Computed values

According to HSE, interstitial H in amorphous InGaZnO4 of low density (5.24 g/cm³) (mean over 4 sites with 1 Ga around the site) (remark: a learned potential made the glass; not checked against measurements; in r2SCAN it would probably ionise first at some sites) has a lowest single-jump barrier, M–H → M′–H, charge -1 of 0.72 eV.